formula & symmetry & case & theory & result & experiment \\
\hline
orthorhombic HfZrTi$_2$N$_4$ & Pmm2, No. 25 & - & MACE-MPA-0 (machine-learned potential) & lowest optical phonon at the zone centre (negative if imaginary) 124.5 cm⁻¹ & - \\
ZrPtS4 & P2/m & - & MACE-MPA-0+D3(BJ) (machine-learned potential) & lowest optical phonon at the zone centre (negative if imaginary) -58.85 cm⁻¹ & - \\
Zn4HfSiO8 & I-4 & - & MACE-MPA-0 (machine-learned potential) & lowest optical phonon at the zone centre (negative if imaginary) 72.08 cm⁻¹ & - \\
Hf2Nb2MoC5 & R-3m & - & MACE-MPA-0 (machine-learned potential) & lowest optical phonon at the zone centre (negative if imaginary) -60.78 cm⁻¹ & - \\
Na2HCl & R-3m & -0.5% biaxial strain in the (10-10) plane & DFT (PBE) & lowest optical phonon at the zone centre (negative if imaginary) 123.1 cm⁻¹; mean electronic relative permittivity 2.766; long-wavelength refractive index (mean over directions) 1.663 & - \\
monoclinic CdHg$_4$ZnTe$_6$ & Cm, No. 8 & - & Stillinger-Weber (force field) & lowest optical phonon at the zone centre (negative if imaginary) 42.25 cm⁻¹ & - \\
hexagonal Li$_2$CuNbO$_4$ & P$\bar{6}$m2, No. 187 & - & MACE-MPA-0 (machine-learned potential) & lowest optical phonon at the zone centre (negative if imaginary) 49.05 cm⁻¹ & - \\
trigonal HfZrVN$_3$ & P3m1, No. 156 & - & SevenNet-l3i5 (machine-learned potential) & lowest optical phonon at the zone centre (negative if imaginary) 100.3 cm⁻¹ & - \\
Ge & Ia-3 & at 2 GPa & Tersoff (force field) & lowest optical phonon at the zone centre (negative if imaginary) 112.3 cm⁻¹ & - \\
trigonal InScN$_2$ & P3m1, No. 156 & - & MACE-MPA-0 (machine-learned potential) & lowest optical phonon at the zone centre (negative if imaginary) 113.3 cm⁻¹ & - \\
trigonal Ga$_3$Al$_2$InN$_6$ & P31m, No. 157 & - & PET-OMat-S (machine-learned potential) & lowest optical phonon at the zone centre (negative if imaginary) 134.2 cm⁻¹ & - \\
monoclinic scandium tantalate (ScTaO$_4$) & P2$_1$/c, No. 14 & - & DFT (PBEsol) & lowest optical phonon at the zone centre (negative if imaginary) 79.34 cm⁻¹ & - \\
indium monoselenide (InSe) & - & nanosheet, ε$_{biax}$ = +2% in plane & DFT (PBE) & lowest optical phonon at the zone centre (negative if imaginary) 39.15 cm⁻¹ & - \\
orthorhombic SnHfO$_4$ & Pnc2, No. 30 & - & DFT (PBEsol) & lowest optical phonon at the zone centre (negative if imaginary) 113.6 cm⁻¹; mean electronic relative permittivity 4.632; long-wavelength refractive index (mean over directions) 2.152 & - \\
cubic YTiO$_3$ & Pm$\bar{3}$m, No. 221 & - & DFT (PBE) & lowest optical phonon at the zone centre (negative if imaginary) -119.5 cm⁻¹ & - \\
monoclinic Hg$_4$ICl$_7$ & Pm, No. 6 & - & DFT-LDA & lowest optical phonon at the zone centre (negative if imaginary) -76.19 cm⁻¹ & - \\
trigonal In$_3$NP$_2$ & P3m1, No. 156 & - & r2SCAN meta-GGA & lowest optical phonon at the zone centre (negative if imaginary) 46.74 cm⁻¹ & - \\
tetragonal CoCu$_2$ & I4/mmm, No. 139 & - & DFT (PBEsol) & lowest optical phonon at the zone centre (negative if imaginary) 155.5 cm⁻¹ & - \\
tetragonal MgFeO$_2$ & P4/mmm, No. 123 & - & PET-OMat-S (machine-learned potential) & lowest optical phonon at the zone centre (negative if imaginary) -247.3 cm⁻¹ & - \\
TiO2-II & Pbcn & -3% biaxial strain in the (010) plane & DFT (PBE) & lowest optical phonon at the zone centre (negative if imaginary) 152.9 cm⁻¹; mean electronic relative permittivity 7.245; long-wavelength refractive index (mean over directions) 2.692 & unstrained TiO2 (phase not stated): refractive index 2.7; unstrained TiO2 (rutile, P42/mnm): electronic permittivity 7.37 (weighted mean over directions) \\
orthorhombic FeCoB$_2$ & Pmn2$_1$, No. 31 & - & PET-OMat-S (machine-learned potential) & lowest optical phonon at the zone centre (negative if imaginary) 188.2 cm⁻¹ & - \\
Pb2BiNbO6 & Amm2 & - & DFT (PBE) & lowest optical phonon at the zone centre (negative if imaginary) 42.97 cm⁻¹ & - \\
trigonal GeBi$_3$SbS$_7$ & P3m1, No. 156 & - & rVV10 & lowest optical phonon at the zone centre (negative if imaginary) -36.19 cm⁻¹ & - \\
cubic Ca$_3$AsBi & Pm$\bar{3}$m, No. 221 & - & DFT (PBEsol) & lowest optical phonon at the zone centre (negative if imaginary) -31.66 cm⁻¹ & - \\
NaCl-type hafnium carbide & - & biaxial ε$_∥$ = +1%, (001) plane & DFT (PBE) & lowest optical phonon at the zone centre (negative if imaginary) 396.9 cm⁻¹ & - \\
tetragonal Ti$_2$RuAl & P4/mmm, No. 123 & - & MACE-MPA-0 (machine-learned potential) & lowest optical phonon at the zone centre (negative if imaginary) 94.60 cm⁻¹ & - \\
tetragonal MoAl$_2$ & P4/mmm, No. 123 & biaxial ε$_∥$ = -1.5%, (001) plane & DFT (PBE) & lowest optical phonon at the zone centre (negative if imaginary) 153.1 cm⁻¹ & - \\
orthorhombic MnFeRuNi$_5$ & Pmm2, No. 25 & - & PET-OMat-S (machine-learned potential) & lowest optical phonon at the zone centre (negative if imaginary) 138.9 cm⁻¹ & - \\
trigonal ScYAl$_2$O$_6$ & P$\bar{3}$m1, No. 164 & - & SevenNet-0 (machine-learned potential) & lowest optical phonon at the zone centre (negative if imaginary) 120.0 cm⁻¹ & - \\
orthorhombic ZrWMo$_2$Si$_4$ & Pmm2, No. 25 & - & PET-OMat-S (machine-learned potential) & lowest optical phonon at the zone centre (negative if imaginary) 56.17 cm⁻¹ & - \\
Sr2BN2Cl & R-3m & - & DFT (PBEsol) & lowest optical phonon at the zone centre (negative if imaginary) 53.87 cm⁻¹; mean electronic relative permittivity 3.494; long-wavelength refractive index (mean over directions) 1.869; birefringence (extraordinary less ordinary index) 0.069 & - \\
HfTe2 & P-3m1 & - & optB88-vdW & lowest optical phonon at the zone centre (negative if imaginary) 93.96 cm⁻¹ & - \\